First-principles data

Calculations on Re interstitial in a-Zr$_{41}$Si$_{11}$N$_{48}$ (geometry-optimized from the largest cavities, site average) with PBEsol on r2SCAN geometries (remark: the same calculation in r2SCAN missed its lab check; a learned potential made the glass; some hops don't start from their lowest state; single hops understate the barrier to diffusion) yield a barrier of the easiest single hop of 1.29 eV and a solution energy at the easiest hop's saddle (against bulk Re) of 2.67 eV.

Calculations on an extra B atom in amorphous Ta50N32O18 (relaxed from the largest voids, mean over sites) with r2SCAN (remark: this method missed its lab check; a learned potential made the glass; the glass settled further at some sites; single hops understate the barrier to diffusion) yield a barrier of the easiest single hop of 1.22 eV and a solution energy at the easiest hop's saddle (against bulk B) of 1.39 eV.